At the r²SCAN+U level, tetragonal CuBiTeO₆ (P4₂nm) shows a mean atoms-in-molecules (AIM) charge on Bi of 2.33 e, a mean atoms-in-molecules (AIM) charge on Cu of 1.33 e, a mean atoms-in-molecules (AIM) charge on Te of 3.37 e and a mean atoms-in-molecules (AIM) charge on O of -1.17 e.